Formula & Symmetry & Theory & Calculated band gap E$_{g}$ [eV] \\
\hline
Pb$_{3}$SSe$_{2}$ & P$\bar{3}$m1 & r2SCAN meta-GGA & 0.5 \\